DFT results

At the RPBE//r2SCAN+rVV10 level, the reaction O-MoCl4* + H2S → O-MoCl3(SH)* + HCl (co-reactant's ligand exchange; following O-H* + MoCl5 → O-MoCl4* + HCl; the grafted Mo is bonded to one O of the surface) on α-cristobalite SiO2(101) with single silanols (one OH per surface Si) at 4.9 per nm² (cell cross-section 1.63 nm² parallel to the surface) (remark: not checked against measurements) shows an E_ads before reaction (negative = bound) of 0.02 eV, a reaction energy from separated reactants to separated products of 0.16 eV, an energy of the separated products relative to the separated reactants, at the best site found of -0.08 eV, a reaction energy to the adsorbed product state, referenced to the separated reactants, before desorption of 0.05 eV and an energy required to desorb the gaseous product of 0.11 eV. According to r2SCAN+rVV10, the reaction SiH4(g) + Cl* → SiH3* + HCl(g) (exchange with a surface group; the two bonds swap partners) at a surface Si atom on Si(110) surface with Cl termination (cell cross-section 1.25 nm² parallel to the surface) (remark: not checked against measurements; includes the strain of a crowded layer) has an E_ads before reaction (negative = bound) of -0.15 eV, a reaction energy from separated reactants to separated products of 0.67 eV, a reaction energy to the adsorbed product state, referenced to the separated reactants, before desorption of 0.48 eV and an energy required to desorb the gaseous product of 0.19 eV. According to r2SCAN+rVV10, the etch step CF4(g) → CF3 (on 1 O and 1 Ti) + F (on 1 Ti) (CF4 breaking its C-F bond) on clean (001) surface of anatase TiO2 (simulation cell with a 1.28 nm² cross-section parallel to the surface) (remark: not checked against measurements) has an E_ads before reaction (negative = bound) of -0.29 eV and a reaction energy relative to the separated reactants of -2.69 eV. According to HSE06-D3(BJ)//r2SCAN+rVV10, the etch step (*Ge)GeF3 + HF(g) → *GeH + GeF4(g) (HF breaking the last Ge-Ge back bond; once the site has reacted with 2 F2) on F-terminated Ge(100)-(2×1) (one F per dimer atom) (computational cell spanning 1.28 nm² in the surface plane) (remark: not checked against measurements) has an adsorption energy E_ads before reaction (negative = exothermic) of -0.51 eV. At the HSE06-D3(BJ)//r2SCAN+rVV10 level, the etch step (*Ge)(*GeH)(*Si)SiH + H2O(g) → (*GeH)(*Si)SiH(OH) + *GeH (H2O breaking the Si-Ge back bond) on (100) surface of Si0.5Ge0.5 in the 2×1 reconstruction with one H at each end of every dimer (attack on the 2.40 Å bond of Si, initial distances to H, Si, Ge and Ge of 1.49, 2.36, 2.40 and 2.45 Å respectively, 1.22 nm² slab cell) (remark: not checked against measurements; one random arrangement of the alloy) shows an adsorption energy E_ads before reaction (negative = exothermic) of -0.24 eV, a product energy relative to the separated reactants of 0.19 eV and a net energy change from non-interacting reactants to product at the preferred site among those tested of 0.14 eV. At the ωB97M-V//r2SCAN+rVV10 level, the reaction N-H* + Si2Cl6 → N-SiCl3* + SiHCl3 (first ligand exchange; SiCl3 = trichlorosilyl) on β-Si3N4(0001) bearing 6.0 NH2 groups and 6.0 NH groups per nm² (cell cross-section 1.50 nm² parallel to the surface) (remark: not checked against measurements; other bonds change too) shows an E_ads before reaction (negative = bound) of -0.96 eV.